* lithium oxide (space group P4₂/mnm, #136), +0.75% uniaxial strain parallel to [100]: DFT-PBEsol lowest optical phonon frequency at Γ (imaginary shown as negative) 151.1 cm⁻¹, directionally averaged lattice thermal conductivity κL at 300 K 18.64 W/m·K, basal-plane (⊥ c) lattice thermal conductivity at T = 300 K 15.07 W/m·K, c-axis phonon thermal conductivity κph at T = 300 K 25.79 W/m·K, average lattice thermal conductivity of the isotopically pure crystal at 300 K 19.22 W/m·K
* YScIn (space group P4/nmm): DFT-PBEsol V/N 26.1 Å³ per atom